Computed values

With r2SCAN ΔSCF on r2SCAN+rVV10 geometries, we obtain for a surface Hf atom (bonded to 6 O; 0.9 Å below the adsorbate-free surface's top heavy atom) beside reacted SiF4 (split into F3Si (on Hf and O) and F (on Hf)) on bare monoclinic HfO2(001) (coverage 0.95 per nm²) (remark: its lab check passed, but had no case like this; the surface is metastable, as it has a lower form; other products may be lower; less sure for a transition metal in a compound) an EB(Hf 4f7/2) − EB(substrate Hf 4f7/2) of 0.01 eV, an initial-state contribution to the Hf 4f7/2 core-level shift relative to the substrate peak of -0.17 eV and a core-hole screening contribution to the Hf 4f7/2 BE shift relative to the substrate signal of 0.18 eV.